DFT results

Compound & System & Theory & Remark & Result \\
\hline
aluminum vacancy on a D022-structured Al$_{3}$Ta surface with (101) orientation and an outermost Al layer & ideal cut, lowest-energy termination & r2SCAN + transition-state theory with r2SCAN vibrations & this method missed its lab check on pure metals' adatoms; this ideal face wouldn't be stable in equilibrium & log10 D$_{defect}$ (cm²/s) at 300 °C, ⊥ [010] -10.3; log10 of the surface mass-transport diffusivity δD (cm³/s) at 100 °C across [010], stoichiometric crystal -27.6; log10 of the surface mass-transport diffusivity δD (cm³/s) at 300 °C across [010], stoichiometric crystal -21.5; log10 of the surface mass-transport diffusivity δD (cm³/s) at 400 °C across [010], stoichiometric crystal -19.8 \\
H–Ge(100)(2×1) with one Ge–H bond per dimer atom & band of the symmetric C-H stretch of CH3 bonded to N (6 modes per cell) at the reacting site after the step Ge-H* + Hf(NMe2)4 → Ge-Hf(NMe2)3* + HNMe2, 1.3 nm² cell & DFT (PBEsol) & not checked against measurements; the product may have lower forms; rough, from few k-points & integrated IR absorption intensity per cell, summed over both in-plane polarisations 420 km/mol \\
amorphous SiO2 with 4.1 OH per nm² & C atom (in C7H6O; bonded to H, O and C, and to O of the surface) of reacted benzaldehyde (inserted into a surface Si-O bond), coverage 0.69 per nm² & HSE06 ΔSCF on r2SCAN+rVV10 geometries & its lab check passed, but had no case like this; one small patch, and a learned potential made the glass; the surface is metastable, as it has a lower form; other products may be lower & binding energy E$_{b}$ of the carbon 1s level with respect to the vacuum level of the surface without adsorbates (calibrated to one measured line) 294.20 eV \\
antipolar Pbca-HfO$_{2}$ with 12.5% of the host cations replaced by indium and 12.5% by tantalum & stress-free, one quasi-random Hf24In4Ta4O64 cell & DFT-LDA & not checked against measurements & pseudocubic short-axis length 4.945 Å; intermediate pseudocubic lattice parameter 5.003 Å; long-axis lattice parameter of the pseudocubic cell 5.171 Å \\
otherwise clean Si(001)-(2×1) with one P substituent in the nearest equivalent top site unbonded to the site & reaction H* + H* → H2(g) (recombinative desorption) at the two atoms of one dimer (Si-H and Si-H), 2.36 nm² cell & rev-vdW-DF2//r2SCAN+rVV10 & not checked against measurements & reaction energy ΔE$_{r}$ to the isolated products 1.87 eV; reaction energy to the adsorbed products, before desorption 1.80 eV; energy cost of desorbing the gaseous product from the surface 0.07 eV \\
t-phase (P42/nmc) ZrO$_{2}$(100) capacitor with shorted top and bottom Mo(110) electrodes & 8 cation planes thick, clamped to the polar phase's lattice, pseudocubic indices, fourfold axis in the plane along the polar phase's long axis, bcc Mo strained to fit the film, abrupt single-domain model & TASK on r2SCAN+rVV10 geometries & the same calculation in HSE06 missed its lab check & mean of the top- and bottom-electrode barrier heights for electrons 1.09 eV; E$_{F}$ − E$_{VBM}$ (mean of both interfaces) 4.24 eV \\
HCN adsorbed on Si-terminated HfSi(210) (axes b < c < a) & - & RPBE//rev-vdW-DF2 & the same calculation in rev-vdW-DF2 missed its lab check on binding energies & free energy of adsorption with harmonic vibrational contributions at 200 °C and 10 Pa 0.29 eV; free energy of adsorption with harmonic vibrational contributions at 300 °C and 10 Pa 0.55 eV; free energy of adsorption with harmonic vibrational contributions at 400 °C and 10 Pa 0.81 eV \\
MgCp2 adsorbed on TiN(111), with a full layer of O in the places of the next N, and H on one O in three & coverage 1.08 per nm², intact & r2SCAN+rVV10 & an idealized termination & sum of the net atomic Bader charges over the adsorbate 0.02 e; adsorbate-induced work function change 0.13 eV \\
ferroelectric Pca2_1 Hf$_{0.5}$Zr$_{0.5}$O$_{2}$(001) film sandwiched between Pt(111) electrodes under short-circuit conditions & 8 cation planes thick, ordered alloy, fcc Pt strained to fit the film, abrupt single-domain model, polarization counted from cubic fluorite & self-consistent HSE06 on r2SCAN+rVV10 geometries & the same calculation in HSE06 missed its lab check; the electrode is strained by up to 5.7%; an electrode reconstructed; a hybrid is unreliable in the metal & n-type Schottky barrier with polarisation pointing away from the interface 3.34 eV; φ$_{Bn}$ at the interface where P points from the film into the electrode 3.45 eV; depth of the valence-band maximum below the electrode Fermi level (P away from the interface) 2.41 eV; Schottky barrier for holes Φ$_{Bp}$ (P toward the contact) 2.31 eV \\
gas-phase reaction Ni(CH2CHCH2)2 → NiH(CH2CHCH2) + CH2CCH2 & - & r2SCAN+rVV10//PBE0-D3(BJ) & not checked against measurements & reaction enthalpy Δ$_{r}$H at T = 298 K 322.7 kJ/mol \\
gaseous GeMe(NH2)2 & name: diamido(methyl)germanium & ωB97M-V//ωB97X-D3(BJ) & - & energy change on structural relaxation of the cation after vertical ionization -1.25 eV; energy change of the anion on relaxation from the neutral geometry -0.75 eV \\
intermediate in the aqueous cleavage of the Si-O bond of Si(OSi(OH)3)(OH)2-OSi(OH)3 (a cluster model of SiO2) by acid hydrolysis with H3O⁺ & 3 further explicit waters, etchant at 1 mol/L, associative path; at this point: adduct & ωB97M-V/SMD//B3LYP-D4 & - & Wiberg bond index of the Si–O bond to the leaving group 0.61; IAO net charge q(Si) of the central atom 1.91 e; q$_{IAO}$(leaving O) -1.03 e \\
gas-phase ion-pair formation e⁻ + Si(NMe2)3(OiPr) → Si(NMe2)2(OiPr)⁺ + NMe2⁻ + e⁻ & - & PBE0-D3(BJ)//ωB97X-D3(BJ) & not checked against measurements & thermochemical threshold at 0 K 8.91 eV \\
isolated slab with 8 metal-atom layers built from bulk ferroelectric Pca21 HfO$_{2}$ in the (110) orientation & polar axis c, with 3 H2O taken up on each face per 36 Å² cell & one-shot HSE06 on r2SCAN+rVV10 orbitals and geometries & not checked against measurements & energy with respect to the bulk monoclinic (P21/c) phase and isolated H$_{2}$O at 0 K -4.9 meV per cation; polymorph energy of the bulk from which the slab was cut, measured from the monoclinic (P21/c) bulk 71.9 meV per cation \\
SiH$_{4}$ adsorbed on AlN(10$\bar{1}$0) with one NH$_{2}$ on each top Al and one H on each top N & coverage 1.08 per nm², intact & r2SCAN+rVV10 & not checked against measurements & E$_{ad}$ (negative values indicate attraction to the surface) -0.26 eV \\
H at an interstitial site in low-density amorphous InGaZnO$_{4}$, ρ = 4.75 g cm⁻³ & 168-atom sample no. 3, Fermi level at the conduction band minimum, against ½H2 & r2SCAN meta-GGA & a learned potential made the glass; the activation energy is too high, to judge by measurements & E$_{f}$ + E$_{m}$ (lowest formation energy, long-range migration barrier), q = +1 0.47 eV \\